First-principles data

ordered Sn0.5Ge0.5Se0.5Te0.5 (Pm, No. 6) | r2SCAN+rVV10 | shortest Ge–neighbor distance in the first coordination shell: 2.528 Å | longest center-to-vertex distance in the Ge coordination polyhedron: 2.767 Å
Ti3GeO8 (Pm, No. 6) | DFT-PBEsol | shortest Ge–neighbor distance in the first coordination shell: 1.754 Å | longest center-to-vertex distance in the Ge coordination polyhedron: 1.913 Å
ordered Ta2.5Nb2.5Ge3 (Cm, No. 8) | DFT-PBEsol | shortest Ge–neighbor distance in the first coordination shell: 2.542 Å | longest center-to-vertex distance in the Ge coordination polyhedron: 2.994 Å
Ni5Ge3 (C2/c, No. 15) | DFT-PBEsol | shortest Ge–neighbor distance in the first coordination shell: 2.333 Å | longest center-to-vertex distance in the Ge coordination polyhedron: 2.700 Å
Ni3IrGe2Si2 (Pm, No. 6) | DFT-PBEsol | shortest Ge–neighbor distance in the first coordination shell: 2.343 Å | longest center-to-vertex distance in the Ge coordination polyhedron: 2.787 Å
ordered ZnGe0.5Si0.5N2 (P21, No. 4) | DFT (r2SCAN) | shortest Ge–neighbor distance in the first coordination shell: 1.842 Å | longest center-to-vertex distance in the Ge coordination polyhedron: 1.864 Å
SnSiGe (Cm, No. 8) | DFT-PBE | shortest Ge–neighbor distance in the first coordination shell: 2.428 Å | longest center-to-vertex distance in the Ge coordination polyhedron: 2.686 Å
ordered Sn0.25Ge0.75Te (C2/m, No. 12) | DFT-PBEsol | shortest Ge–neighbor distance in the first coordination shell: 2.924 Å | longest center-to-vertex distance in the Ge coordination polyhedron: 3.001 Å
Y2GeSiO7 (C2/m, No. 12) | DFT-PBEsol | shortest Ge–neighbor distance in the first coordination shell: 1.736 Å | longest center-to-vertex distance in the Ge coordination polyhedron: 1.754 Å
ordered Si0.125Ge0.875 (Cm, No. 8) | DFT (r2SCAN) | shortest Ge–neighbor distance in the first coordination shell: 2.407 Å | longest center-to-vertex distance in the Ge coordination polyhedron: 2.470 Å
ordered Sn0.5Ge0.5O2 (P21/c, No. 14) | DFT-PBEsol | shortest Ge–neighbor distance in the first coordination shell: 1.870 Å | longest center-to-vertex distance in the Ge coordination polyhedron: 1.954 Å
ordered TiSi0.75Ge0.25 (P2/m, No. 10) | DFT-PBEsol | shortest Ge–neighbor distance in the first coordination shell: 2.646 Å | longest center-to-vertex distance in the Ge coordination polyhedron: 2.970 Å
ordered PdSi0.25Ge0.75 (Pm, No. 6) | DFT (r2SCAN) | shortest Ge–neighbor distance in the first coordination shell: 2.498 Å | longest center-to-vertex distance in the Ge coordination polyhedron: 2.912 Å
ordered Cs0.5K0.5GeBr3 (Pm, No. 6) | DFT (r2SCAN) | shortest Ge–neighbor distance in the first coordination shell: 2.481 Å | longest center-to-vertex distance in the Ge coordination polyhedron: 2.504 Å
ordered Sn0.1Ge0.6Si0.3 (Cm, No. 8) | DFT-PBEsol | shortest Ge–neighbor distance in the first coordination shell: 2.391 Å | longest center-to-vertex distance in the Ge coordination polyhedron: 2.621 Å